DFT results

mBJ predicts that cubic double perovskite Sr2AlTaO6 ((110)-plane biaxial strain: +1.5%) has an electron effective mass of 1.02 m0. r2SCAN gives Na2InBS4 (I-4) an electron effective mass of 0.35 m0. vdW-DF3-opt1 predicts that N (Cmcm) (under 4.5 GPa pressure) has an electron effective mass of 1.53 m0. TASK gives KZnCoH6 (P312) an electron effective mass of 1.23 m0. PBEsol gives PbZnSSe (R3m) (at the lattice parameters of HgZnSSe) an electron effective mass of 0.52 m0. SCAN+rVV10 predicts that ScGaO3 (C2/c) has an electron effective mass of 0.49 m0. r2SCAN predicts that GaAl2B2As5 (R3m) has an electron effective mass of 0.13 m0. r²SCAN+D3(BJ) predicts that C9H7N5 (P-1) (under 3 GPa pressure) (remark: doubtful: the cell isn't fully relaxed) has an electron effective mass of 2.48 m0. PBEsol predicts that ordered Cs0.5Rb0.5LaO2 (P-6m2) (uniaxially strained by -3% along [1-100], zero transverse strain) has an electron effective mass of 0.61 m0. HSE06+D3 predicts that Al6Se5S (P3m1) (at 1 GPa) has an electron effective mass of 0.45 m0. LMBJ predicts that Ta2O5 (P-1) (at the lattice parameters of V2O5) has an electron effective mass of 1.38 m0. rev-vdW-DF2 predicts that ordered Ga0.625Al0.375Te0.375Se0.625 (P3m1) has an electron effective mass of 0.12 m0. r2SCAN gives BeCd4S5 (I-4) (+1.5% biaxial strain in the (001) plane) an electron effective mass of 0.19 m0. r2SCAN gives ordered Ba0.5Sr0.5In2O4 (Pm) (under 4 GPa pressure) an electron effective mass of 0.33 m0. TASK predicts that HfS3 (P2_1/m) (+3% [100] uniaxial strain) has an electron effective mass of 0.62 m0. PBEsol predicts that Bi2CN2O2 (P63/mmc) (remark: doubtful) has an electron effective mass of 0.66 m0. LDA gives C2N2 (Pbca) (at 1 GPa) an electron effective mass of 2.20 m0. r²SCAN+D3(BJ) predicts that BiSbOS2 (P4/nmm) has an electron effective mass of 0.11 m0. LAK predicts that C5H13Cl3N2Cd (P2_1) has an electron effective mass of 1.15 m0. r2SCAN gives MgCdZn4Se6 (P3m1) (-2.25% [1-100] uniaxial strain) an electron effective mass of 0.13 m0. AM05 gives defect chalcopyrite HgGa2Se4 (+2% [001] uniaxial strain) an electron effective mass of 0.11 m0. LAK predicts that Cs3AuGe4 (Pmmn) (-1.5% [010] uniaxial strain) has an electron effective mass of 0.71 m0. TM predicts that CsHg2GaTe4 (I222) has an electron effective mass of 0.22 m0. r2SCAN predicts that KMg4Bi3 (P4/mmm) has an electron effective mass of 0.40 m0.